According to DFT-PBEsol, Hf2PbBaO6 in P4/mmm, no. 123 has a shear modulus (Hill average) of 98.61 GPa, a Young's modulus (Hill average) of 249.5 GPa, an elastic constant C11 of 347.9 GPa, an elastic constant C12 of 93.69 GPa and an elastic constant C13 of 89.54 GPa. Measurements on GaP (F-43m) find a shear modulus of 56.5 GPa, a Young's modulus of 140 GPa, a C11 of 141.2 GPa (cubic ZnS structure), a C12 of 62.4 GPa and a C44 of 70.47 GPa (single crystal, 300 K). At the DFT-PBEsol level, zincblende GaP in F-43m, no. 216 shows a shear modulus (Hill average) of 52.69 GPa, a Young's modulus (Hill average) of 130.9 GPa, an elastic constant C11 of 134.1 GPa, an elastic constant C12 of 59.85 GPa and an elastic constant C44 of 66.66 GPa. At the MACE-MPA-0 (machine-learned potential) level, Co7Mo3Nb2Ti in R3m, no. 160 shows a shear modulus (Hill average) of 76.93 GPa, a Young's modulus (Hill average) of 203.0 GPa, an elastic constant C11 of 291.5 GPa, an elastic constant C12 of 133.2 GPa, an elastic constant C13 of 128.1 GPa and an elastic constant C33 of 328.2 GPa. When CoTiSb (F-43m) is measured, the Young's modulus is 196 GPa (half-Heusler, polycrystal, PEM). According to DFT-PBE, half-Heusler CoTiSb in F-43m, no. 216 has a shear modulus (Hill average) of 75.09 GPa, a Young's modulus (Hill average) of 191.4 GPa, an elastic constant C11 of 259.1 GPa, an elastic constant C12 of 82.97 GPa and an elastic constant C44 of 67.50 GPa. In the lab, ZrO2 (monoclinic, P21/c) shows a shear modulus of 97 GPa (polycrystal, extrapolated to zero porosity). In the lab, ZrO2 (phase not stated) shows a Young's modulus of 200 GPa (structural ceramic). According to rigid-ion Morse (force field), ZrO2 in C2/m, no. 12 has a shear modulus (Hill average) of 58.34 GPa and a Young's modulus (Hill average) of 160.0 GPa. In experiments on Te (P3121), the Young's modulus is 39 GPa. In experiments on Te (hexagonal, P3121), the Poisson's ratio is 0.33. In experiments on Te (trigonal, P3121), the shear modulus is 16 GPa. At the SevenNet-l3i5 (machine-learned potential) level, Te in Pm-3m, no. 221 shows a shear modulus (Hill average) of 7.10 GPa, a Young's modulus (Hill average) of 20.28 GPa, an elastic constant C11 of 73.74 GPa, an elastic constant C12 of 32.81 GPa, an elastic constant C44 of 2.83 GPa and a Poisson's ratio (Hill average) of 0.427. At the PET-OMAD-S (machine-learned potential) level, Sn2CuAu in R3, no. 146 shows a shear modulus (Hill average) of 25.59 GPa, a Young's modulus (Hill average) of 69.77 GPa, an elastic constant C11 of 110.0 GPa, an elastic constant C12 of 75.64 GPa, an elastic constant C13 of 61.91 GPa and an elastic constant C33 of 150.8 GPa. According to DFT (LDA), Ca3Na2Te4 in P-43m, no. 215 has a shear modulus (Hill average) of 5.19 GPa, a Young's modulus (Hill average) of 14.42 GPa, an elastic constant C11 of 29.46 GPa, an elastic constant C12 of 17.68 GPa and an elastic constant C44 of 4.77 GPa. At the PET-MAD-S 1.6 (machine-learned potential) level, Na6SbBi in P-6m2, no. 187 shows a shear modulus (Hill average) of 10.98 GPa, a Young's modulus (Hill average) of 27.82 GPa, an elastic constant C11 of 42.85 GPa, an elastic constant C12 of 15.79 GPa, an elastic constant C13 of 4.80 GPa and an elastic constant C33 of 42.86 GPa. At the PET-OMat-S (machine-learned potential) level, cubic GaMn3 in Fm-3m, no. 225 (remark: not the ground state) shows a shear modulus (Hill average) of 61.28 GPa, a Young's modulus (Hill average) of 161.7 GPa, an elastic constant C11 of 183.6 GPa, an elastic constant C12 of 131.7 GPa, an elastic constant C44 of 107.6 GPa and a Poisson's ratio (Hill average) of 0.319. According to DFT (r2SCAN), Zn4S3Se in P3m1 has a shear modulus (Hill average) of 33.57 GPa, a Young's modulus (Hill average) of 87.54 GPa, an elastic constant C11 of 121.5 GPa, an elastic constant C12 of 55.71 GPa and an elastic constant C13 of 42.57 GPa. According to SevenNet-0 (machine-learned potential), Hf2LaKO6 in Pmm2, no. 25 has a shear modulus (Hill average) of 72.36 GPa, a Young's modulus (Hill average) of 185.9 GPa, a Poisson's ratio (Hill average) of 0.285, a longitudinal speed of sound in a polycrystal of 5.692 km/s, a transverse speed of sound in a polycrystal of 3.123 km/s and an elastic Debye temperature of 428.8 K. According to MACE-MPA-0+D3(BJ) (machine-learned potential), ordered Cd0.5Zn0.5Al2O4 in F-43m, no. 216 has a shear modulus (Hill average) of 77.17 GPa, a Young's modulus (Hill average) of 203.6 GPa, an elastic constant C11 of 245.6 GPa, an elastic constant C12 of 159.1 GPa, an elastic constant C44 of 113.7 GPa and a Poisson's ratio (Hill average) of 0.319. At the PET-OMat-S (machine-learned potential) level, MoCrTa2P4 in Pm, no. 6 shows a shear modulus (Hill average) of 83.04 GPa, a Young's modulus (Hill average) of 208.2 GPa, a Poisson's ratio (Hill average) of 0.254, a longitudinal speed of sound in a polycrystal of 5.360 km/s, a transverse speed of sound in a polycrystal of 3.079 km/s and an elastic Debye temperature of 412.7 K. According to PET-OMat-S (machine-learned potential), half-Heusler CoTiAs in F-43m, no. 216 has a shear modulus (Hill average) of 80.55 GPa, a Young's modulus (Hill average) of 206.1 GPa, an elastic constant C11 of 254.8 GPa, an elastic constant C12 of 105.9 GPa and an elastic constant C44 of 84.88 GPa. At the PET-OMat-S (machine-learned potential) level, Ga2Al2SbPAs2 in Aem2 shows a shear modulus (Hill average) of 37.32 GPa, a Young's modulus (Hill average) of 93.03 GPa, a highest zone-centre vibration of the computed cell of 392.6 cm⁻¹, an energy relative to the Fmm2 order of 9.796 meV/atom, a Poisson's ratio (Hill average) of 0.246 and a Vickers hardness (empirical estimate) of 5.636 GPa. At the MACE-MPA-0 (machine-learned potential) level, ZnSiO3 in R32 shows a shear modulus (Hill average) of 77.77 GPa, a Young's modulus (Hill average) of 207.1 GPa, an elastic constant C11 of 315.0 GPa, an elastic constant C12 of 191.9 GPa, an elastic constant C13 of 102.8 GPa and an elastic constant C33 of 417.8 GPa. At the PET-MAD-S 1.6 (machine-learned potential) level, InCuAsCl in I212121, no. 24 shows a shear modulus (Hill average) of 16.70 GPa and a Young's modulus (Hill average) of 44.47 GPa. According to PET-OMAD-S (machine-learned potential), Mo2TaB6 in P6/mmm, no. 191 has a shear modulus (Hill average) of 170.5 GPa, a Young's modulus (Hill average) of 423.0 GPa, an elastic constant C11 of 556.6 GPa, an elastic constant C12 of 120.2 GPa, an elastic constant C13 of 193.1 GPa and an elastic constant C33 of 350.2 GPa. At the MACE-MPA-0 (machine-learned potential) level, rock-salt ScAs in Fm-3m shows a shear modulus (Hill average) of 56.04 GPa, a Young's modulus (Hill average) of 137.3 GPa, an elastic constant C11 of 186.0 GPa, an elastic constant C12 of 31.96 GPa, an elastic constant C44 of 45.22 GPa and a Poisson's ratio (Hill average) of 0.225. Experiment gives unstrained TiBaO3 (P4mm) a Poisson's ratio of 0.31 (ceramic, density 5.5 g/cm3). Experiment gives unstrained TiBaO3 (cubic, Pm-3m) a Young's modulus of 120 GPa (ceramic, above Tc), a C11 of 214 GPa, a C12 of 140 GPa and a C44 of 119 GPa. Experiment gives unstrained TiBaO3 (tetragonal, P4mm) a shear modulus of 67 GPa (polycrystal, 293 K). At the PET-MAD-S 1.6 (machine-learned potential) level, TiBaO3 in Pm-3m, no. 221 (in the PbTiO3 lattice) shows a shear modulus (Hill average) of 130.3 GPa, a Young's modulus (Hill average) of 322.1 GPa, an elastic constant C11 of 363.9 GPa, an elastic constant C12 of 122.7 GPa, an elastic constant C44 of 137.2 GPa and a Poisson's ratio (Hill average) of 0.236. According to SevenNet-0 (machine-learned potential), TiNb2N3 in I4/mmm, no. 139 has a shear modulus (Hill average) of 102.8 GPa, a Young's modulus (Hill average) of 275.1 GPa, an elastic constant C11 of 374.9 GPa, an elastic constant C12 of 252.8 GPa, an elastic constant C13 of 206.2 GPa and an elastic constant C33 of 464.6 GPa. According to PET-OMat-S (machine-learned potential), ordered In0.25Ga0.5Al0.25Sb in Pm, no. 6 has a shear modulus (Hill average) of 24.09 GPa and a Young's modulus (Hill average) of 60.81 GPa. According to MACE-MPA-0 (machine-learned potential), V3ZrN4 in Pm-3m, no. 221 (in the Hf3ZrN4 lattice) has a shear modulus (Hill average) of 43.68 GPa, a Young's modulus (Hill average) of 113.6 GPa, an elastic constant C11 of 120.6 GPa, an elastic constant C12 of 82.37 GPa, an elastic constant C44 of 75.25 GPa and a Poisson's ratio (Hill average) of 0.301. According to DFT (r2SCAN), Y2AlN3 in Immm has a shear modulus (Hill average) of 98.75 GPa, a Young's modulus (Hill average) of 250.6 GPa, a Poisson's ratio (Hill average) of 0.269, a longitudinal speed of sound in a polycrystal of 7.628 km/s and a transverse speed of sound in a polycrystal of 4.290 km/s. According to DFT-PBEsol, ordered Cd0.5Hg0.5Se in R3m, no. 160 has a shear modulus (Hill average) of 14.34 GPa, a Young's modulus (Hill average) of 39.39 GPa, an energy relative to the P3m1 structure of -3.58 meV/atom, a Poisson's ratio (Hill average) of 0.373, a longitudinal speed of sound in a polycrystal of 3.223 km/s and a transverse speed of sound in a polycrystal of 1.449 km/s. At the MACE-MPA-0 (machine-learned potential) level, GaIn2BiO6 in R3, no. 146 shows a shear modulus (Hill average) of 50.71 GPa, a Young's modulus (Hill average) of 136.0 GPa, an elastic constant C11 of 237.5 GPa, an elastic constant C12 of 127.8 GPa, an elastic constant C13 of 100.2 GPa and an elastic constant C33 of 176.4 GPa. Experiment gives GaSb (phase not stated) a shear modulus of 34.2 GPa (isotropic average). Experiment gives GaSb (sphalerite, F-43m) a Young's modulus of 76 GPa. According to RPBE, wurtzite GaSb (remark: doubtful) has a shear modulus (Hill average) of 26.43 GPa, a Young's modulus (Hill average) of 65.03 GPa, an elastic constant C11 of 77.81 GPa, an elastic constant C12 of 26.72 GPa, an elastic constant C13 of 14.57 GPa and an elastic constant C33 of 94.16 GPa. According to vdW-DF2, double perovskite InNaCs2Cl6 has a shear modulus (Hill average) of 12.48 GPa, a Young's modulus (Hill average) of 31.76 GPa, an elastic constant C11 of 43.85 GPa, an elastic constant C12 of 13.06 GPa and an elastic constant C44 of 10.84 GPa. According to DFT (r2SCAN), ordered Mg0.75Zn0.25O in P2/m, no. 10 has a shear modulus (Hill average) of 116.5 GPa, a Young's modulus (Hill average) of 285.5 GPa, a Poisson's ratio (Hill average) of 0.225, a longitudinal speed of sound in a polycrystal of 8.574 km/s and a transverse speed of sound in a polycrystal of 5.108 km/s. At the SevenNet-l3i5 (machine-learned potential) level, Al4Cu3LiO8 in C2, no. 5 shows a shear modulus (Hill average) of 35.83 GPa, a Young's modulus (Hill average) of 94.82 GPa, a Poisson's ratio (Hill average) of 0.323, a longitudinal speed of sound in a polycrystal of 5.977 km/s, a transverse speed of sound in a polycrystal of 3.056 km/s and an elastic Debye temperature of 448.6 K. At the MACE-MPA-0 (machine-learned potential) level, half-Heusler FeTaSb in F-43m, no. 216 shows a shear modulus (Hill average) of 68.03 GPa, a Young's modulus (Hill average) of 185.5 GPa, an elastic constant C11 of 352.6 GPa, an elastic constant C12 of 163.3 GPa, an elastic constant C44 of 54.42 GPa and a Poisson's ratio (Hill average) of 0.363.